Computed values

With HSEsol, we obtain for Pb2ZrTiO6 (P4/mmm) a calculated band gap of 2.83 eV.
With LDA, we obtain for a sheet of TiSnS2Se2 (+0.5% biaxial strain in its plane) a work function of 6.11 eV.
Calculations on Mn2ZnS3 (#12) (ordered variant in Immm) with PBEsol (remark: not the ground state) yield a lattice constant a of 6.089 Å, a lattice constant b of 10.67 Å, a lattice constant c of 3.502 Å, a density of 4.840 g/cm³ and a mean distance to the nearest neighbour of 2.488 Å.
With PBE, we obtain for NaCl-type TlI ((001)-plane biaxial strain: +1%) an energy relative to the unstrained cell of 0.942 meV/atom and a mean in-plane stress, positive in tension of 0.324 GPa.